Simulation summary

| Compound | Space group | Method | Result |
|---|---|---|---|
| triclinic C6H6BBrO2 (bromophenylboronic acid) | P-1, No. 2 | r2SCAN+rVV10 | ratio of bulk modulus to shear modulus 2.15; longitudinal acoustic velocity 3.39 km/s; shear wave velocity 1.81 km/s; vm 2.02 km/s; Debye characteristic temperature 272 K; κ_min 0.79 W/mK |
| trigonal CaO6RuV | P-31c, No. 163 | DFT (r2SCAN) | ruthenium 4d occupation number per atom 5.5; occupied Ru 4d band centre relative to the VBM -4.24 eV; vanadium 3d occupation number per atom 2.8; occupied V 3d band centre relative to the VBM -4.15 eV; oxygen 2p occupation number per atom 4.9; occupied O 2p band centre relative to the VBM -3.04 eV |